First-principles data

| formula | symmetry | system | method | remark | result |
|---|---|---|---|---|---|
| Hf5Sn4 | P63/mcm | - | DFT-r2SCAN | - | unit-cell parameter a 8.732 Å; lattice constant c 5.884 Å |
| wurtzite AlN alloyed with Zn and W at 12.5% and 4.17% of the cation sites, respectively | - | unstressed, disorder represented by a single Al₄₀Zn₆W₂N₄₈ quasirandom cell | DFT-r2SCAN | not checked against measurements | a lattice parameter 3.146 Å; c 5.022 Å |
| wurtzite Al₀.₈₃Sc₀.₁₇N doped with 8.33% Y on the cation sites | - | unstressed, disorder represented by a single Al₃₆Sc₈Y₄N₄₈ quasirandom cell | DFT (LDA) | not checked against measurements | a lattice parameter 3.227 Å; c 4.977 Å |
| wurtzite AlN doped with 16.7% B on the cation sites | - | (0001) thin film under -2% biaxial strain, one quasirandom Al₄₀B₈N₄₈ supercell | DFT (LDA) | not checked against measurements | a lattice parameter 2.942 Å; c 4.870 Å |
| rocksalt MgO/BeO (111) superlattice | - | alternating 3 and 1 cation layers, zero stress, space group C2/m, pseudocubic axes with a ≤ b ≤ c | r2SCAN+rVV10 | not checked against measurements; the rock-salt cell is probably only metastable | unit cell parameter a 3.916 Å; lattice parameter b 4.281 Å; lattice constant c 4.281 Å; formula unit volume Vfu 17.92 Å³; largest deviation of α, β or γ from 90° 1.7 degrees |
| polar orthorhombic (Pca21) Hf0.5Zr0.5O2 with Ti on 6.25% of the cation sites | - | (111) film at 0% biaxial strain, one quasi-random Hf15Zr15Ti2O64 cell | DFT (LDA) | not checked against measurements | a lattice parameter 5.186 Å; lattice constant b 4.975 Å; c 4.996 Å |
| polar orthorhombic (Pca21) ZrO2 with Al on 6.25% of the cation sites, Ce on 3.12% of the cation sites and compensating vacancies on 1.56% of the O sites | - | stress-free, one quasi-random Zr29Al2CeO63 cell | r2SCAN+rVV10 | not checked against measurements | a lattice parameter 5.265 Å; lattice constant b 5.056 Å; c 5.069 Å |
| a (001) superlattice of perovskite SrTiO3 and BaTiO3 | - | 1 and 3 cation planes in turn, stress-free, space group Cm, pseudocubic axes a ≤ b | DFT (LDA) | not checked against measurements | unit cell parameter a 3.925 Å; lattice parameter b 3.925 Å; lattice constant c 3.924 Å; formula unit volume Vfu 60.44 Å³; mean interoctahedral B–X–B bond angle 174.9 degrees; largest deviation of α, β or γ from 90° 0.1 degrees |
| layered hexagonal (held flat) GaN with Ti on 12.5% of the cation sites and compensating vacancies on 4.17% of the cation sites | - | stress-free, one quasi-random Ga40Ti6N48 cell | DFT-r2SCAN | not checked against measurements | a lattice parameter 3.324 Å; c 4.645 Å |
| polar orthorhombic (Pca21) ZrO2 with Ni on 9.38% of the cation sites and compensating vacancies on 4.69% of the O sites | - | stress-free, one quasi-random Zr29Ni3O61 cell | r2SCAN+rVV10 | not checked against measurements | a lattice parameter 5.211 Å; lattice constant b 5.073 Å; c 5.082 Å |
| rock salt ZnO with Sr on 25% of the cation sites | - | stress-free, one quasi-random Zn36Sr12O48 cell | DFT-PBEsol | not checked against measurements | a lattice parameter 4.548 Å |
| TiO₂:In,Ta (rutile, 2 In_Ti + 2 Ta_Ti in 8 f.u.) | - | lowest arrangement found, stress-free, space group Ima2, the ideal rutile cell's axes a ≤ b | DFT (LDA) | not checked against measurements | unit cell parameter a 4.672 Å; lattice parameter b 4.672 Å; lattice constant c 3.041 Å; formula unit volume Vfu 33.18 Å³; largest deviation of α, β or γ from 90° 1.3 degrees |
| Be-doped wurtzite AlN with 6.25% cation substitution and compensating N vacancies on 2.08% of N sites | - | unstressed, disorder represented by a single Al₄₅Be₃N₄₇ quasirandom cell | DFT (LDA) | not checked against measurements | a lattice parameter 3.085 Å; c 4.920 Å |
| Ge-doped zinc-blende GaN (6.25% of cation sites) with 2.08% compensating cation vacancies | - | unstressed, disorder represented by a single Ga₄₄Ge₃N₄₈ quasirandom cell | DFT (LDA) | not checked against measurements | a lattice parameter 4.454 Å |
| anatase-phase TiO₂ | - | C2/c phase under -2% (112) epitaxial strain, crystallographic axes of ideal anatase chosen so that a ≤ b | DFT (LDA) | not checked against measurements | unit cell parameter a 3.733 Å; lattice parameter b 3.733 Å; lattice constant c 9.367 Å; formula unit volume Vfu 32.59 Å³; largest deviation of α, β or γ from 90° 2.0 degrees |
| wurtzite AlN alloyed with Mg and Zr at 8.33% and 8.33% of the cation sites, respectively | - | (0001) thin film under 0% biaxial strain, one quasirandom Al₄₀Mg₄Zr₄N₄₈ supercell | r2SCAN+rVV10 | not checked against measurements | a lattice parameter 3.174 Å; c 5.004 Å |
| polar orthorhombic (Pca21) Hf0.5Zr0.5O2 with Al on 3.12% of the cation sites, Y on 3.12% of the cation sites and compensating vacancies on 1.56% of the O sites | - | stress-free, one quasi-random Hf15Zr15AlYO63 cell | r2SCAN+rVV10 | not checked against measurements | a lattice parameter 5.255 Å; lattice constant b 5.049 Å; c 5.080 Å |
| Ba-substituted perovskite SrTiO₃ (3 Ba on Sr sites per 4 formula units) | - | lowest arrangement found, (001) film at 0% biaxial strain, space group Pm, pseudocubic axes a ≤ b | DFT (LDA) | not checked against measurements; for one orientation of the dopants | unit cell parameter a 3.925 Å; lattice parameter b 3.925 Å; lattice constant c 3.923 Å; formula unit volume Vfu 60.42 Å³; mean interoctahedral B–X–B bond angle 175.0 degrees; largest deviation of α, β or γ from 90° 0.1 degrees |
| rutile-type TiO₂–ZrO₂ superlattice with (100) interfaces | - | 1 and 1 cation planes in turn, stress-free, space group Cmc21, the ideal rutile cell's axes | DFT-PBEsol | not checked against measurements | unit cell parameter a 4.722 Å; lattice parameter b 4.722 Å; lattice constant c 3.147 Å; formula unit volume Vfu 35.06 Å³; largest deviation of α, β or γ from 90° 1.7 degrees |
| h-BN-like Al₀.₆₇Sc₀.₃₃N with 16.7% La substitution on the cation sublattice, layers constrained to be planar | - | +3% biaxial strain relative to the wurtzite phase's (0001) plane, one Al₂₄Sc₁₆La₈N₄₈ SQS cell | DFT-r2SCAN | not checked against measurements | a lattice parameter 3.526 Å; c 4.695 Å |
| Ru₂Al₃ | I4/mmm | - | DFT-r2SCAN | - | unit-cell parameter a 3.077 Å; lattice constant c 14.277 Å |
| zb-AlN:Zn,W with Zn on 6.25% and W on 2.08% of cation sites | - | unstressed, disorder represented by a single Al₄₄Zn₃WN₄₈ quasirandom cell | DFT-PBEsol | not checked against measurements | a lattice parameter 4.397 Å |
| Sr-doped polar orthorhombic HfO₂ (Pca2₁) with Sr on 6.25% of cation sites and charge-compensating vacancies on 3.12% of O sites | - | (001) thin film under -2% biaxial strain, one quasirandom Hf₃₀Sr₂O₆₂ supercell | DFT (LDA) | not checked against measurements | a lattice parameter 5.102 Å; lattice constant b 4.881 Å; c 5.120 Å |
| Ba-doped polar orthorhombic ZrO₂ (Pca2₁) with Ba on 3.12% of cation sites and charge-compensating vacancies on 1.56% of O sites | - | (111) thin film under +1% biaxial strain, one quasirandom Zr₃₁BaO₆₃ supercell | r2SCAN+rVV10 | not checked against measurements | a lattice parameter 5.315 Å; lattice constant b 5.083 Å; c 5.124 Å |
| TiO₂:Al,P (rutile, 1 Al_Ti + 1 P_Ti in 16 f.u.) | - | lowest-energy arrangement identified, zero stress, space group P1, ideal rutile cell setting with a ≤ b | DFT (LDA) | not checked against measurements; the rutile cell can't hold a distortion that may lower it | unit cell parameter a 4.567 Å; lattice parameter b 4.583 Å; lattice constant c 2.901 Å; formula unit volume Vfu 30.36 Å³; largest deviation of α, β or γ from 90° 0.6 degrees |
| wurtzite Al0.75Sc0.25N with Hf on 6.25% of the cation sites and compensating vacancies on 2.08% of the cation sites | - | (0001) film at +1% biaxial strain, one quasi-random Al32Sc12Hf3N48 cell | r2SCAN+rVV10 | not checked against measurements | a lattice parameter 3.306 Å; c 4.866 Å |
| rocksalt MgO/BeO (110) superlattice | - | period of 2 + 2 cation layers, stress-free P1 structure, a ≤ b in pseudocubic notation | DFT (LDA) | not checked against measurements; the rock-salt cell is probably only metastable | unit cell parameter a 4.050 Å; lattice parameter b 4.052 Å; lattice constant c 4.228 Å; formula unit volume Vfu 17.28 Å³; largest deviation of α, β or γ from 90° 3.7 degrees |
| zinc blende AlN with Ca on 16.7% of the cation sites and Ti on 16.7% of the cation sites | - | stress-free, one quasi-random Al32Ca8Ti8N48 cell | DFT-PBEsol | not checked against measurements | a lattice parameter 4.543 Å |
| wurtzite GaN with Ca on 16.7% of the cation sites and Sn on 16.7% of the cation sites | - | stress-free, one quasi-random Ga32Ca8Sn8N48 cell | DFT-HSE06 | not checked against measurements | a lattice parameter 3.336 Å; c 5.357 Å |
| hexagonal GaN (layered, basal planes fixed flat) with 12.5% Zn cation-site occupancy and a compensating N-site vacancy fraction of 4.17% | - | unstressed, disorder represented by a single Ga₄₂Zn₆N₄₆ quasirandom cell | DFT-r2SCAN | not checked against measurements | a lattice parameter 3.335 Å; c 4.680 Å |
| wurtzite GaN with Sc on 25% of the cation sites | - | (0001) film at +3% biaxial strain, one quasi-random Ga36Sc12N48 cell | DFT-r2SCAN | not checked against measurements | a lattice parameter 3.371 Å; c 5.066 Å |
| zinc blende Al0.67Sc0.33N with Ga on 50% of the cation sites | - | stress-free, one quasi-random Ga24Sc16Al8N48 cell | DFT (LDA) | - | a lattice parameter 4.553 Å |